Simulation summary

r²SCAN+D4 gives HgWO4 (C2/c) a mass per unit volume of 9.19 g/cm3 and an energy relative to competing phases of 6 meV atom⁻¹. In experiments on it, the density is 9.212 g/cm³ (monoclinic).